Formula, Theory, Remark, Result
ThN(100) on top of SrAl4O7(001), r²SCAN+rVV10, this method failed a lab check: work of separation, interface separation energy 1.53 J m-2
Pb(100) on top of Mg3BN3(10-12), r²SCAN+rVV10, this method failed a lab check: work of separation, interface separation energy 0.90 J m-2
film of TiN(001) on LiTaO3(11−20), r²SCAN+rVV10, this method failed a lab check: a work of adhesion's change between two substrates, work of interfacial separation per unit area 1.46 J m-2; work of adhesion (capped at twice the metal surface energy) 1.46 J m-2; wetting angle θ 100 deg
SiO2(110) [I-42d] on top of SrZnF4(101), r²SCAN+rVV10, -, interface separation energy 0.74 J m-2; interface dipole Δ -0.13 eV